We ran DFT (PBEsol) on a substitutional Pd impurity at the Ni site (Pd_Ni) in NiSi (Pnma) (remark: not checked against measurements) and found that its formation energy relative to that of Pd's most stable site (extreme Ni-rich limit, where a native defect costs no energy) is 0.29 eV, its formation energy relative to that of Pd's most stable site (extreme Si-rich limit, where a native defect costs no energy) is 0.00 eV and its formation energy relative to that of Pd's most stable site (chemical potentials midway between their two extremes) is 0.00 eV.
When a substitutional Pd impurity at the Al site (Pd_Al) in AlNi (Pm-3m) is calculated with RPBE (remark: not checked against measurements), the formation energy relative to that of Pd's most stable site (extreme Ni-rich limit, where a native defect costs no energy) is 0.00 eV, the formation energy relative to that of Pd's most stable site (extreme Al-rich limit, where a native defect costs no energy) is 1.74 eV and the formation energy relative to that of Pd's most stable site (chemical potentials midway between their two extremes) is 0.83 eV.